Calculated properties

one Ni atom adsorbed on 4% biaxially tensile-strained free-standing pristine monolayer 1H-WSe2 / HSE06+rVV10 on r2SCAN+rVV10 geometries (remark: not checked against measurements) / barrier to cross the sheet from its landing position: 0.91 eV
amorphous form of InGaZnO4, O atom (of those within 4 Å) whose 1s level changes most at an O vacancy (charge +2) / HSE06 on r2SCAN geometries (remark: such values missed their lab check; a learned potential made the glass; some sites include a lasting rearrangement of the glass) / absolute value of C_Q(¹⁷O), averaged over 64 sites: 3.84 MHz / smallest absolute ¹⁷O quadrupole coupling constant C_Q among 64 sites: 1.01 MHz / unsigned ¹⁷O QCC (C_Q), max. over 64 sites: 7.15 MHz / variability (1 SD) in the magnitude of the ¹⁷O QCC (C_Q) across 64 sites: 1.47 MHz / ¹⁷O NMR quadrupolar coupling magnitude abs(C_Q), averaged over the 3 sites with 2 O–Ga and 2 O–Zn bonds each: 3.32 MHz / ¹⁷O NMR quadrupolar coupling magnitude abs(C_Q), averaged over the 4 sites with 2 O–In and 1 O–Ga bonds each: 4.93 MHz
ZnO (#186), intrinsic I2 fault on the (0001) plane, εzz = +3% (z ∥ plane normal), enthalpy at the corresponding fixed σzz, repeat distance 48 Å / TASK on r2SCAN geometries (remark: not checked against measurements) / theoretical band gap reduction: 0.050 eV / valence-band offset relative to the perfect crystal (positive when the edge is higher): 0.026 eV / CBM shift relative to the perfect crystal: -0.024 eV
F interstitial in amorphous In-Ga-Zn-O (In:Ga:Zn = 5:1:3), site where it relaxes to a fluoride ion in the -1 charge state, d(F–In) = 2.17 Å, d(F–Zn) = 2.20, 2.23 Å, EF = EC, μ_F = ½E(F2) / HSE06 (remark: a learned potential made the glass; not checked against measurements; one site in one model) / charged-state formation energy (q = -1): -2.72 eV
MoP (#187), freestanding 0.76-nm-diameter nanowire oriented along the [0001] direction, longitudinal transport at 300 K, one 10-atom Mo5P5 unit per period, from projections onto atom-centered spheres / r2SCAN (remark: magnetic here, unlike the bulk, perhaps spuriously; functionals differ widely on its moments; another spin state competes) / fraction of the ballistic conductance carried by undercoordinated atoms: 80.0 %
AlEt3 adsorbed on Ir(111), with a quarter layer of O in fcc hollows (2×2), non-dissociative adsorption, θ = 0.98 nm⁻² / r2SCAN+rVV10 (remark: not checked against measurements; counts from the monomer, though the vapour can be largely dimers; at best metastable, as a reacted form is lower in r2SCAN+rVV10) / adsorption energy E_ads (negative = exothermic): -2.41 eV
CH2NH on a tetragonal MoSi2(110) surface terminated by both Mo and Si atoms / r2SCAN+rVV10//rev-vdW-DF2 (remark: the same calculation in rev-vdW-DF2 missed its lab check on binding energies) / harmonic ΔG_ads at 200 °C, 10 Pa: -1.03 eV / harmonic ΔG_ads at 300 °C, 10 Pa: -0.75 eV / harmonic ΔG_ads at 400 °C, 10 Pa: -0.47 eV
surface of dried amorphous SiO2, with exposed Si atoms under strain and 1.4 free OH per square nanometre, C atom (in C4H8O; bonded to H, O and C, and to O of the surface) of reacted butanal (inserted into a surface Si-O bond), areal coverage of 0.69 per square nanometer / r2SCAN ΔSCF on r2SCAN+rVV10 geometries (remark: its lab check passed, but had no case like this; one small patch, and a learned potential made the glass; the surface is metastable, as it has a lower form; other products may be lower) / C 1s XPS peak position on a binding-energy scale zeroed at the adsorbate-free surface's vacuum level and calibrated with one measured line: 293.91 eV
a-InGaZnO (In:Ga:Zn = 1:3:2) with one O atom replaced by N, fourfold O site in the pristine host with Ga at 1.89 Å and Zn at 1.99, 1.99 and 2.00 Å, EF = EC, ½N2 and ½O2 as references / r2SCAN (remark: a learned potential made the glass; not checked against measurements, and a related check on crystals missed; a single hole may be bound too weakly; one site in one model) / charged-state formation energy (q = 0): 4.90 eV
Si, complex of substitutional boron and substitutional sulfur, charge 0, spin 1/2, about C3v symmetry, nucleus: Si with 1 B at 2.02 Å and 3 Si at 2.36 to 2.38 Å, 2.02 Å from the atom with the most spin, mean of 3 alike / PBEsol on HSE06 geometries (remark: probably depends on the cell's size) / Voronoi spin population of the atom: 0.011 electrons
gas-phase dissociative electron attachment e⁻ + AlMe(CF3) → Al(CF3) + CH3⁻ / ωB97M-V//ωB97X-D3(BJ) (remark: not checked against measurements) / thermochemical threshold at 0 K: 1.66 eV
midpoint geometry between the AbA-BcB and AbA-CaC stacking orders of R-type bilayer WS2, compressed along the stacking direction at 2 GPa, stacking written bottom first, anions in caps / rev-vdW-DF2 (remark: not checked against measurements; sensitive to the choice of valence shells) / ΔH relative to AbA BcB: 27.05 meV per unit cell / interlayer distance between facing atomic planes: 2.958 Å